Simulation summary

Within DD-r2SCANH with spin-orbit coupling, actinium oxybromide (space group #129) is found to have a difference between the lowest direct and fundamental band gaps (E_dir − E_g) in DD-r2SCANH of 0.00 eV.
Within DD-r2SCANH with spin-orbit coupling, ilmenite-type zinc metasilicate is found to have a difference between the lowest direct and fundamental band gaps (E_dir − E_g) in DD-r2SCANH of 0.21 eV.
Within DD-r2SCANH with spin-orbit coupling, CsAlTiO4 (space group #216) is found to have a difference between the lowest direct and fundamental band gaps (E_dir − E_g) in DD-r2SCANH of 0.00 eV.
CsInO2 (space group #194) was studied in DD-r2SCANH with spin-orbit coupling, where its difference between the lowest direct and fundamental band gaps (E_dir − E_g) in DD-r2SCANH equals 0.00 eV.
K4Ti2(PO4)F9 (space group #14) was studied in DD-r2SCANH, where its difference between the lowest direct and fundamental band gaps (E_dir − E_g) in DD-r2SCANH equals 0.00 eV.
PbHfSi2O8 (space group #51) was studied in DD-r2SCANH with spin-orbit coupling, where its difference between the lowest direct and fundamental band gaps (E_dir − E_g) in DD-r2SCANH equals 0.00 eV.
Within DD-r2SCANH with spin-orbit coupling, matlockite (lead chlorofluoride) is found to have a difference between the lowest direct and fundamental band gaps (E_dir − E_g) in DD-r2SCANH of 0.08 eV.
Within DD-r2SCANH with spin-orbit coupling, LT-zirconium molybdate is found to have a difference between the lowest direct and fundamental band gaps (E_dir − E_g) in DD-r2SCANH of 0.15 eV.
Within DD-r2SCANH with spin-orbit coupling, CaSbO2I (space group #11) is found to have a difference between the lowest direct and fundamental band gaps (E_dir − E_g) in DD-r2SCANH of 0.73 eV.
Within DD-r2SCANH with spin-orbit coupling, KAlMo2O8 (space group P-3m1) is found to have a difference between the lowest direct and fundamental band gaps (E_dir − E_g) in DD-r2SCANH of 0.00 eV.
Y2Te3 (space group C2/m) was studied in DD-r2SCANH with spin-orbit coupling, where its difference between the lowest direct and fundamental band gaps (E_dir − E_g) in DD-r2SCANH equals 0.89 eV.
Within DD-r2SCANH with spin-orbit coupling, NaLiMoO4 (space group #62) is found to have a difference between the lowest direct and fundamental band gaps (E_dir − E_g) in DD-r2SCANH of 0.05 eV.
orthorhombic perovskite sodium tantalate (space group #62) was studied in DD-r2SCANH with spin-orbit coupling, where its difference between the lowest direct and fundamental band gaps (E_dir − E_g) in DD-r2SCANH equals 0.00 eV.
Within DD-r2SCANH with spin-orbit coupling, palmierite-type barium phosphate is found to have a difference between the lowest direct and fundamental band gaps (E_dir − E_g) in DD-r2SCANH of 0.04 eV.
Within DD-r2SCANH, KNa2AlV2O8 (space group P-3m1) is found to have a difference between the lowest direct and fundamental band gaps (E_dir − E_g) in DD-r2SCANH of 0.00 eV.
RbAlP2O6Cl2 (space group P-3m1) was studied in DD-r2SCANH with spin-orbit coupling, where its difference between the lowest direct and fundamental band gaps (E_dir − E_g) in DD-r2SCANH equals 0.00 eV.
KVO2(TeO3) (space group #33) was studied in DD-r2SCANH with spin-orbit coupling, where its difference between the lowest direct and fundamental band gaps (E_dir − E_g) in DD-r2SCANH equals 0.05 eV.
Within DD-r2SCANH with spin-orbit coupling, yttrium oxybromide (space group #59) is found to have a difference between the lowest direct and fundamental band gaps (E_dir − E_g) in DD-r2SCANH of 0.03 eV.
Within DD-r2SCANH, brucite (magnesium hydroxide) is found to have a difference between the lowest direct and fundamental band gaps (E_dir − E_g) in DD-r2SCANH of 0.00 eV.
Within DD-r2SCANH with spin-orbit coupling, CsGaS2-mC16 (space group C2/c) is found to have a difference between the lowest direct and fundamental band gaps (E_dir − E_g) in DD-r2SCANH of 0.02 eV.